Simulation summary

Q: What does harmonic transition-state theory on RPBE//rev-vdW-DF2 give for the reaction AlHF* → AlF* + H* on Al/Ir-terminated IrAl(110)?
A: The common logarithm of the rate constant of the back reaction in s⁻¹ per site, at 300 °C and unit coverages is 11.0.